Task: estimate the r2SCAN result for Sr3CaTi4O12 in Pm.
Answer: E_f -3.46 eV/atom

Q: What does r2SCAN give for monoclinic Li2Mg3Cl8 in C2/m?
A: The E_f is -2.12 eV/atom.